R3m-structured InGaZnO₄ with 7.7×10²⁰ Sn atoms per cubic centimeter in place of 6.25% of its Zn atoms, ordered uncharged dopants in a crystal with separate gallium and zinc layers, r2SCAN-optimized lattice of the undoped material, spin-orbit effects ignored / LAK on r²SCAN geometries (remark: not checked against measurements; one dopant per cell can't show mixed charge states) / free electrons per dopant: 2
cubic ZnS (F-43m) with Al/(Al+Zn) = 6.25% (1.6×10²¹ cm⁻³), neutral dopants arranged periodically, fixed undoped r2SCAN cell, without spin-orbit interaction / HSE06 on r²SCAN geometries (remark: not checked against measurements) / free electrons per dopant: 1 / calculated energy gap of the pure host crystal: 3.355 eV
cubic ZnS (F-43m) with I on 3.12% of the S sites (8.0×10²⁰ cm⁻³), periodic array of neutral dopants, at the undoped r2SCAN lattice, no spin-orbit coupling / r2SCAN (remark: not checked against measurements) / free electrons per dopant: 1
InAlP2 (P-4m2) with Si on 12.5% of the Al sites (1.4×10²¹ cm⁻³), ordered alloy, periodic array of neutral dopants, at the undoped r2SCAN lattice, no spin-orbit coupling / r2SCAN (remark: not checked against measurements) / free electrons per dopant: 1
cubic BN (F-43m) with Si/(Si+B) = 6.25% (5.3×10²¹ cm⁻³), neutral dopants arranged periodically, fixed undoped r2SCAN cell, without spin-orbit interaction / LAK on r²SCAN geometries (remark: not checked against measurements) / free electrons per dopant: 1
Ta-doped β-Ga₂O₃ (C2/m, 2.5% of Ga sites substituted, 9.5×10²⁰ cm⁻³), periodically repeated neutral dopants, site with 6 O neighbors and point symmetry m, r2SCAN lattice constants of the pristine host, no SOC / TASK on r²SCAN geometries (remark: not checked against measurements; one dopant per cell can't show mixed charge states) / free electrons per dopant: 1
Zn2SnO4 (P4122) with Ti on 12.5% of the Zn sites (3.1×10²¹ cm⁻³), periodic array of neutral dopants, site beside 6 O, at the undoped r2SCAN lattice, no spin-orbit coupling / TASK on r²SCAN geometries (remark: not checked against measurements; one dopant per cell can't show mixed charge states; dopant states pin the Fermi level, so the carrier count is an estimate) / free electrons per dopant: 0.70
germanium-doped In₂O₃ (Ia-3) containing 4.8×10²⁰ cm⁻³ of substitutional Ge_In (1.56% of that sublattice), ordered array of neutral impurities, 6 nearest-neighbor O, pure host's r2SCAN lattice, local symmetry -3, spin-orbit coupling neglected / LAK on r²SCAN geometries (remark: not checked against measurements; another form is close in energy, and other methods may prefer it) / free electrons per dopant: 1